WC predicts that In4Sb3As (P-43m) has an excess enthalpy over a mechanical mixture of F-43m InSb and F-43m InAs of 14.87 meV atom⁻¹.
r2SCAN+D3(BJ) predicts that tetragonal In<sub>2</sub>SbAs (P-4m2) (remark: doubtful: it includes the strain energy of another functional's geometry) has an excess enthalpy over a mechanical mixture of F-43m InSb and F-43m InAs of 24.39 meV atom⁻¹.